Formula & Method & Remark & Segregation energy from its most stable site in bulk Ru (negative if bound) [eV] \\
\hline
P diffusion along the (10-11)[1-210] symmetric tilt grain boundary in hcp Ru & RPBE & the same calculation in r2SCAN missed its lab check & -1.06 \\